DFT results

[PBEsol] hydrogen-terminated silicon (100)-(2×1) with one hydrogen atom at each end of every dimer, band of the symmetric Hf-Cl stretch of Cl bonded to Hf (one mode per cell) at the reacting site after the step Si-H* + HfCl4 → Si-HfCl3* + HCl, 1.2 nm² cell (remark: not checked against measurements; the product may have lower forms): per-cell infrared absorption intensity for light polarized normal to the surface = 0.2 km/mol
[rev-vdW-DF2] α-cristobalite SiO₂(101) surface with 4.9 single silanol groups per nm², band of the symmetric Si-C stretch of CH3 bonded to Si (mixed with the Si-N stretch of N bonded to two C and Si; one mode per cell) at the reacting site after the step O-H* + SiMe2(NMe2)2 → O-SiMe2(NMe2)* + HNMe2, 1.6 nm² cell (remark: not checked against measurements; the product may have lower forms; less sure, as it couples to atoms that were held): per-cell infrared absorption intensity for light polarized normal to the surface = 1.4 km/mol